Simulation summary

r2SCAN+rVV10 gives the reaction OH(surface) + 1/2 Br2(g) → Br(surface) + 1/2 O2(g) + 1/2 H2(g) on OH-covered m-HfO$_{2}$(001) with 7.6 nm⁻² bridge-bonded OH, after one-for-one Br-for-OH exchange of 1.9 OH nm⁻² (1.05 nm² cell) (remark: not checked against measurements) a mean differential reaction energy over the range from zero to this coverage of 1.95 eV.
rev-vdW-DF2//r2SCAN+rVV10 predicts that the reaction 1/2 Cl2(g) → Cl(surface) on aluminum (111) surface, bare before adsorption, with 10.9 × 10¹⁴ Cl atoms/cm² adsorbed (0.83 nm² cell) (remark: r2SCAN+rVV10 missed its lab check; a rebuilt layer, which a real surface needn't reach) has a mean differential reaction energy over the range from zero to this coverage of -2.20 eV and a coverage-averaged reaction energy, 7.3 nm⁻² → this coverage of -2.18 eV.
r2SCAN+rVV10 predicts that the reaction 1/2 O2(g) → O(surface) on ruthenium (0001) surface, bare before adsorption, with 1.3 × 10¹⁴ O atoms/cm² adsorbed (0.76 nm² cell) (remark: this method missed its lab check) has a mean differential reaction energy over the range from zero to this coverage of -3.27 eV.
rev-vdW-DF2//r2SCAN+rVV10 predicts that the reaction 1/2 S2(g) → S(surface) on initially bare Mo(110), after adsorbing 1.2 S per nm² (0.84 nm² cell) (remark: r2SCAN+rVV10 missed its lab check) has a mean differential reaction energy over the range from zero to this coverage of -3.75 eV.
HSE06//r2SCAN+rVV10 gives the reaction O(surface) + F2(g) → 2 F(surface) + 1/2 O2(g) on initially clean monoclinic ZrO$_{2}$($\bar{1}$11) with 5.3 O per nm² each replaced by 2 F (1.33 nm² cell) (remark: not checked against measurements) a mean differential reaction energy over the range from zero to this coverage of -4.99 eV.
r2SCAN+rVV10 gives the reaction I(g) → I(surface) on initially bare Cu(110), after adsorbing 1.4 I per nm² (0.72 nm² cell) (remark: this method missed its lab check) a mean differential reaction energy over the range from zero to this coverage of -3.31 eV.
RPBE//r2SCAN+rVV10 predicts that the reaction HF(g) → F(surface) + 1/2 H2(g) on initially bare Si0.5Ge0.5(100), with buckled dimers (p(2×2)), after adsorbing 9.8 F per nm² (1.23 nm² cell) (remark: r2SCAN+rVV10 missed its lab check on metals; a rebuilt layer, which a real surface needn't reach; one random arrangement of the alloy) has a mean differential reaction energy over the range from zero to this coverage of -1.35 eV.
RPBE//r2SCAN+rVV10 gives the reaction HF(g) → F(surface) + 1/2 H2(g) on initially bare Si(100), with buckled dimers (p(2×2)), after adsorbing 5.1 F per nm² (1.18 nm² cell) (remark: r2SCAN+rVV10 missed its lab check on metals) a mean differential reaction energy over the range from zero to this coverage of -1.68 eV.
RPBE//r2SCAN+rVV10 gives the reaction 1/2 S2(g) → S(surface) on nickel (111) surface, bare before adsorption, with 9.6 × 10¹⁴ S atoms/cm² adsorbed (0.62 nm² cell) (remark: r2SCAN+rVV10 missed its lab check; a rebuilt layer, which a real surface needn't reach; its electronic state is in doubt) a mean differential reaction energy over the range from zero to this coverage of -1.64 eV and a coverage-averaged reaction energy, 6.4 nm⁻² → this coverage of -0.83 eV.
(RPA+rSE)@PBEsol//r2SCAN+rVV10 gives the reaction OH(surface) + HCl(g) → Cl(surface) + H2O(g) on OH-covered bixbyite-type Y$_{2}$O$_{3}$(111) with 3.1 nm⁻² bridge-bonded OH, after one-for-one Cl-for-OH exchange of 3.1 OH nm⁻² (1.94 nm² cell) (remark: not checked against measurements; rSE may overbind here) a mean differential reaction energy over the range from zero to this coverage of -0.64 eV.
RPBE//r2SCAN+rVV10 gives the reaction H(g) → H(surface) on monolayer MoS2, after adsorbing 2.9 H per nm² (1.40 nm² cell) (remark: not checked against measurements) a mean differential reaction energy over the range from zero to this coverage of -0.65 eV.
HSE06//r2SCAN+rVV10 gives the reaction OH(surface) + HCl(g) → Cl(surface) + H2O(g) on α-cristobalite SiO$_{2}$(101) hydroxylated with 4.9 single silanols per nm², with Cl in place of 0.6 OH per nm² (1.63 nm² cell) (remark: not checked against measurements) a mean differential reaction energy over the range from zero to this coverage of 0.16 eV.
rev-vdW-DF2//r2SCAN+rVV10 predicts that the reaction N(g) → N(surface) on initially bare RuAl(110), after adsorbing 16.0 N per nm² (1.00 nm² cell) (remark: r2SCAN+rVV10 missed its lab check; a rebuilt layer, which a real surface needn't reach; r2SCAN+rVV10's magnetism here may be an artefact) has a mean differential reaction energy over the range from zero to this coverage of -5.61 eV.
HSE06//r2SCAN+rVV10 predicts that the reaction F(g) → F(surface) on diamond(100)(2×1) + 19.8 F/nm², adsorbed on the bare symmetric-dimer surface (1.01 nm² cell) (remark: r2SCAN+rVV10 missed its lab check on metals; a rebuilt layer, which a real surface needn't reach; r2SCAN+rVV10's magnetism here may be an artefact; this coverage is unstable against its neighbours, or a lower structure was missed) has a mean differential reaction energy over the range from zero to this coverage of -3.79 eV.
r2SCAN+rVV10 predicts that the reaction HF(g) → HF(surface, split or whole) on 4H-SiC(0001), with one H on each top Si atom, after adsorbing 1.0 HF per nm² (0.98 nm² cell) (remark: this method missed its lab check on metals; a rebuilt layer, which a real surface needn't reach; on the hexagonally stacked one of this polytype's two terraces) has a mean differential reaction energy over the range from zero to this coverage of -0.03 eV.
HSE06//r2SCAN+rVV10 gives the reaction HF(g) → HF(surface, split or whole) on HF-covered AlN(10$\bar{1}$0) (3.2 HF/nm², initially bare) (0.93 nm² cell) (remark: not checked against measurements) a mean differential reaction energy over the range from zero to this coverage of -3.54 eV and a coverage-averaged reaction energy, 2.2 nm⁻² → this coverage of -3.22 eV.
(RPA+rSE)@PBEsol//r2SCAN+rVV10 gives the reaction 1/2 H2(g) → H(surface) on initially bare Ge(100), with buckled dimers (p(2×2)), after adsorbing 1.6 H per nm² (1.28 nm² cell) (remark: r2SCAN+rVV10 missed its lab check on metals) a mean differential reaction energy over the range from zero to this coverage of -0.56 eV.
RPBE//r2SCAN+rVV10 predicts that the reaction 2 N(surface) + 3/2 O2(g) → 3 O(surface) + N2(g) on rearranged form of bare β-Si3N4(0001), after replacing 2 N by 3 O at 1.3 places per nm² (1.50 nm² cell) (remark: not checked against measurements; a rebuilt layer, which a real surface needn't reach; its edge-sharing tetrahedra may be unusually reactive) has a mean differential reaction energy over the range from zero to this coverage of -9.88 eV.
rev-vdW-DF2//r2SCAN+rVV10 gives the reaction 1/2 Cl2(g) → Cl(surface) on InP(110) slab, initially bare, with Cl surface coverage of 4.1 atoms per square nanometre (1.47 nm² cell) (remark: r2SCAN+rVV10 missed its lab check on metals; a rebuilt layer, which a real surface needn't reach) a mean differential reaction energy over the range from zero to this coverage of -1.85 eV and a coverage-averaged reaction energy, 2.7 nm⁻² → this coverage of -2.10 eV.
r2SCAN+rVV10 gives the reaction O(surface) + F2(g) → 2 F(surface) + 1/2 O2(g) on anatase TiO$_{2}$(101) following replacement of oxygen by fluorine on the bare surface, 2.6 O/nm² removed and 2 F added per O (1.16 nm² cell) (remark: not checked against measurements) a mean differential reaction energy over the range from zero to this coverage of -4.69 eV.
rev-vdW-DF2//r2SCAN+rVV10 gives the reaction 1/2 S2(g) → S(surface) on iridium (111) surface, bare before adsorption, with 3.9 × 10¹⁴ S atoms/cm² adsorbed (0.76 nm² cell) (remark: r2SCAN+rVV10 missed its lab check) a mean differential reaction energy over the range from zero to this coverage of -3.03 eV and a coverage-averaged reaction energy, 1.3 nm⁻² → this coverage of -3.00 eV.
r2SCAN+rVV10 gives the reaction 1/2 F2(g) → F(surface) on TiN(100) slab, initially bare, with F surface coverage of 1.4 atoms per square nanometre (0.71 nm² cell) (remark: not checked against measurements) a mean differential reaction energy over the range from zero to this coverage of -4.66 eV.
rev-vdW-DF2//r2SCAN+rVV10 gives the reaction HCl(g) → HCl(surface, split or whole) on (0001)-oriented α-Al$_{2}$O$_{3}$ with 10.2 HCl/nm² adsorbed on a previously adsorbate-free surface (1.37 nm² cell) (remark: not checked against measurements; a rebuilt layer, which a real surface needn't reach) a mean differential reaction energy over the range from zero to this coverage of -1.16 eV and a coverage-averaged reaction energy, 7.3 nm⁻² → this coverage of -0.44 eV.
RPBE//r2SCAN+rVV10 predicts that the reaction HF(g) → HF(surface, split or whole) on HF-covered GaAs(110) (8.9 HF/nm², initially bare) (1.35 nm² cell) (remark: r2SCAN+rVV10 missed its lab check on metals) has a mean differential reaction energy over the range from zero to this coverage of -0.42 eV and a coverage-averaged reaction energy, 6.7 nm⁻² → this coverage of -0.28 eV.
r2SCAN+rVV10 gives the reaction O(surface) + 2 HF(g) → 2 F(surface) + H2O(g) on (0001)-oriented fluorinated wurtzite ZnO with 5.6 × 10¹⁴ bridging F/cm², after replacement of 3.7 × 10¹⁴ O/cm² with 2 F per O atom (1.08 nm² cell) (remark: not checked against measurements; the polar slab has an unscreened field) a mean differential reaction energy over the range from zero to this coverage of -1.79 eV and a coverage-averaged reaction energy, 2.8 nm⁻² → this coverage of -1.66 eV.
RPBE//r2SCAN+rVV10 predicts that the reaction O(surface) + F2(g) → 2 F(surface) + 1/2 O2(g) on initially bare bixbyite In2O3(111), after replacing 3.4 O per nm² by 2 F each (1.78 nm² cell) (remark: not checked against measurements; a rebuilt layer, which a real surface needn't reach) has a mean differential reaction energy over the range from zero to this coverage of -4.29 eV.
rev-vdW-DF2//r2SCAN+rVV10 predicts that the reaction HF(g) → HF(surface, split or whole) on HF-covered MgO(100) (2.8 HF/nm², initially bare) (1.41 nm² cell) (remark: not checked against measurements; a rebuilt layer, which a real surface needn't reach) has a mean differential reaction energy over the range from zero to this coverage of -1.40 eV and a coverage-averaged reaction energy, 0.7 nm⁻² → this coverage of -1.54 eV.
RPBE//r2SCAN+rVV10 predicts that the reaction O(surface) + 2 HF(g) → 2 F(surface) + H2O(g) on rearranged form of fluorinated β-Ga2O3(010), with terminal F and bridging F, after replacing 1.5 O per nm² by 2 F each (1.37 nm² cell) (remark: not checked against measurements) has a mean differential reaction energy over the range from zero to this coverage of -0.54 eV and a coverage-averaged reaction energy, 0.7 nm⁻² → this coverage of -0.94 eV.